First-principles data

| compound | symmetry | case | theory | result |
|---|---|---|---|---|
| Pd$_4$Ag | Immm, #71 | (001) slab, 6.9 Å thick film | N12 | electron work function 4.67 eV |
| Sn$_3$S$_4$Se$_2$ | P3m1, #156 | - | MACE-MPA-0+D3(BJ) (machine-learned potential) | Hill-averaged shear modulus G$_H$ 21.14 GPa; Young's modulus (Voigt–Reuss–Hill average) 52.83 GPa; single-crystal elastic constant C11 118.0 GPa; single-crystal elastic constant C12 40.10 GPa; single-crystal elastic constant C13 8.28 GPa; single-crystal elastic constant C33 34.80 GPa |